Task: estimate the LDA result for WMnCrAl (space group F-43m).
Answer: magnetic moment 0.43 μB/atom

Task: estimate the HSE06 result for BaPtO3 (space group #63) (on the lattice of SrPtO3).
Answer: calculated band-gap energy 2.45 eV

Task: estimate the mBJ result for In2S2Se (space group Imm2).
Answer: m_e* 0.27 m₀

Q: What does HSE06 give for N2H8AtCl (space group #216)?
A: The calculated band-gap energy is 4.61 eV.

Task: estimate the PBEsol result for MgHg2Zn2Te5 (space group #160).
Answer: bulk modulus B_0 43 GPa

Q: What does MACE-MPA-0 (machine-learned potential) give for MgAuAgIn (space group #216)?
A: The bulk modulus B_0 is 70 GPa.

Task: estimate the r2SCAN result for arsenopyrite-type IrN2 (-2.4% uniaxial strain along [010]).
Answer: cell volume per atom 9.0 Å^3/atom

Q: What does PBEsol give for rock-salt BeS?
A: The cell volume per atom is 12.1 Å^3/atom.

Q: What does MACE-MPA-0 (machine-learned potential) give for SrMgZn2 (space group #38) (remark: without LO-TO splitting)?
A: The maximum zone-center phonon frequency (no LO-TO splitting) is 174 cm⁻¹.

Task: estimate the PBEsol result for TiSi2C3 (space group #156) (+0.5% biaxial strain in the (10-10) plane).
Answer: energy relative to the unstrained structure 0.736 meV per atom and mean in-plane normal stress in the tension-positive convention 2.174 GPa

Task: estimate the LDA+SOC result for MgZnSSe (space group P-4m2) (+1% biaxial strain in the (001) plane).
Answer: calculated E_g^dir 1.778 eV

Q: What does LDA give for In4GaN2Sb3 (space group #160) (remark: doubtful: it includes the strain energy of another functional's geometry)?
A: The heat of formation is 0.19 eV atom⁻¹.

Task: estimate the PBEsol result for LiTiNO (space group #59).
Answer: polycrystalline transverse sound velocity 5.334 km s⁻¹ and elastic-constant Debye temperature T_D 844.6 K

Q: What does r2SCAN give for InAlSe2 (space group P-1)?
A: The m_e* is 0.35 m₀.

Task: estimate the PET-MAD-S 1.6+D3(BJ) (machine-learned potential) result for InGaSTe (space group #164) (-1% biaxial strain in the (0001) plane) (remark: without LO-TO splitting).
Answer: maximum zone-center phonon frequency (no LO-TO splitting) 298 cm⁻¹

Task: estimate the r2SCAN result for Al5PSb4 (space group I-4) (-2.4% biaxial strain in the (001) plane).
Answer: a-axis length 9.306 Å, c-axis lattice parameter 6.170 Å, density 4.058 g/cm3, mean nearest-neighbour (NN) spacing 2.510 Å, minimum first-shell distance around Al 2.382 Å and maximum first-shell bond length around aluminum 2.659 Å

Task: estimate the r2SCAN+D3(BJ)-ATM result for 2H-YCuO2 (space group P63/mmc) (+1.6% uniaxial strain along [0001], other dimensions held).
Answer: ε_s 10.4

Q: What does HSE06 give for Y4NiCu3 (space group #123) (on the lattice of Sc4NiCu3)?
A: The average DOS within approximately ±0.2 eV of the Fermi level is 0.531 states/eV per atom.

Q: What does vdW-DF2 give for ScZrBi (space group #129)?
A: The average DOS within approximately ±0.2 eV of the Fermi level is 1.031 states/eV per atom.

Task: estimate the PET-OMat-S (machine-learned potential) result for inverse Heusler Mn2RuSn (space group F-43m) (on the lattice of Mn2FeSn).
Answer: softest optical mode frequency at q = 0 (negative if unstable) 213.4 cm⁻¹

Task: estimate the SOGGA11 result for CsNa2SbSe3S (space group #8).
Answer: directional harmonic mean hole mass ⟨1/m_h*⟩⁻¹ 2.066 m₀

Q: What does HSE06 give for Li2Ca2Br5Cl (space group P1)?
A: The m_e* is 0.35 m₀.

Task: estimate the r2SCAN+rVV10 result for Pb2ScNbO6 (space group #123).
Answer: heat of formation -2.53 eV atom⁻¹

Task: estimate the HSE12s result for CoW (space group Pm-3m) (on the lattice of CoFe).
Answer: calculated band-gap energy 0.00 eV

Q: What does PET-OMAD-S (machine-learned potential) give for MgLaYAl (space group #216)?
A: The aggregate compressional wave velocity V_P is 4.205 km s⁻¹, the polycrystalline transverse sound velocity is 2.313 km s⁻¹ and the elastic-constant Debye temperature T_D is 259.6 K.

Task: estimate the HSE06 result for chalcopyrite ZnSnN2 (space group #122) (at 5 GPa).
Answer: calculated E_g^dir 1.329 eV

Task: estimate the PBEsol result for Si5Se7 (space group #12).
Answer: density 4.677 g/cm3, mean nearest-neighbour (NN) spacing 2.480 Å, a-axis length 12.16 Å, unit-cell parameter b 3.609 Å, c-axis lattice parameter 11.53 Å and conventional unit-cell parameter β 103.4 deg

Q: What does LDA give for ZrTiMoLi (space group #216)?
A: The heat of formation is 0.08 eV atom⁻¹.

Task: estimate the r2SCAN+D3(BJ)-ATM result for CdZnSSe (space group #31) (remark: doubtful: it includes the strain energy of another functional's geometry).
Answer: heat of formation -0.85 eV atom⁻¹

Q: What does r2SCAN give for Zr3C2 (space group #166) (on the lattice of Ta3C2)?
A: The ρλ product along [001] is 19.41 10⁻¹⁶ Ω m².

Q: What does PBEsol give for In2GaN3 (space group #164) (+0.75% uniaxial strain along [0001]) (remark: without LO-TO splitting)?
A: The maximum zone-center phonon frequency (no LO-TO splitting) is 554 cm⁻¹.

Q: What does PET-OMat-S (machine-learned potential) give for Ga2Al2N3P (space group Cmm2)?
A: The G_H is 81.57 GPa, the Young's modulus (Voigt–Reuss–Hill average) is 204.0 GPa, the ν (Hill average) is 0.251, the empirically estimated Vickers hardness is 12.32 GPa, the aggregate compressional wave velocity V_P is 7.685 km s⁻¹ and the polycrystalline transverse sound velocity is 4.433 km s⁻¹.